DFT results

formula & symmetry & functional & result \\
\hline
Ti3Ir2Ga3 & P-62m & PET-OMAD-S (machine-learned potential) & elastic constant C44 89.94 GPa; Poisson's ratio (Hill average) 0.311; longitudinal speed of sound in a polycrystal 4.985 km/s; transverse speed of sound in a polycrystal 2.609 km/s; elastic Debye temperature 349.1 K \\
Mo$_{2}$CGe & #160 & SevenNet-0 (machine-learned potential) & elastic constant C44 46.81 GPa; Poisson's ratio (Hill average) 0.373; longitudinal speed of sound in a polycrystal 5.395 km/s; transverse speed of sound in a polycrystal 2.430 km/s; elastic Debye temperature 343.7 K \\
Sc$_{3}$In$_{3}$ZrSe$_{8}$ & #166 & PET-OMAD-S+D3(BJ) (machine-learned potential) & elastic constant C44 33.35 GPa; Poisson's ratio (Hill average) 0.202; longitudinal speed of sound in a polycrystal 3.785 km/s; transverse speed of sound in a polycrystal 2.314 km/s; elastic Debye temperature 264.6 K \\
TiTaWPt & #216 & HSE & elastic constant C44 106.0 GPa; Poisson's ratio (Hill average) 0.316; longitudinal speed of sound in a polycrystal 4.879 km/s; transverse speed of sound in a polycrystal 2.529 km/s; elastic Debye temperature 334.2 K \\
CdIn4Sb4Se & R3m & SevenNet-l3i5 (machine-learned potential) & elastic constant C44 11.19 GPa; Poisson's ratio (Hill average) 0.356; longitudinal speed of sound in a polycrystal 3.215 km/s; transverse speed of sound in a polycrystal 1.520 km/s; elastic Debye temperature 154.9 K \\
CdBe$_{6}$S$_{7}$ & #160 & SevenNet-0 (machine-learned potential) & elastic constant C44 28.51 GPa; Poisson's ratio (Hill average) 0.309; longitudinal speed of sound in a polycrystal 6.785 km/s; transverse speed of sound in a polycrystal 3.566 km/s; elastic Debye temperature 473.5 K \\
TaCr$_{2}$Mn & #216 & GGA-PBEsol & elastic constant C44 82.40 GPa; Poisson's ratio (Hill average) 0.314; longitudinal speed of sound in a polycrystal 6.021 km/s; transverse speed of sound in a polycrystal 3.137 km/s; elastic Debye temperature 449.9 K \\
Ba$_{2}$SrZrAl$_{2}$O$_{9}$ & #164 & MACE-MPA-0 (machine-learned potential) & elastic constant C44 65.58 GPa; highest zone-centre vibration of the computed cell 677.5 cm⁻¹; energy of mixing from Sr3ZrAl2O9 and Ba3ZrAl2O9 in the P-3m1 structure 1.946 meV/atom; Poisson's ratio (Hill average) 0.293; longitudinal speed of sound in a polycrystal 6.468 km/s; transverse speed of sound in a polycrystal 3.502 km/s \\